amorphous SiO2 after drying, with 1.4 free OH/nm² and exposed, strained Si centers, C atom (bonded to 3 H and Al; one of 2 alike) of intact adsorbed AlMe2Cl, surface concentration Γ = 0.69 nm⁻² | PBEsol ΔSCF on r²SCAN+rVV10 geometries (remark: its lab check passed, but had no case like this; one small patch, and a learned potential made the glass; the surface is metastable, as it has a lower form; at best metastable, as a reacted form is lower) | BE(C 1s) relative to E_vac of the surface prior to adsorption (single-line experimental calibration) 289.47 eV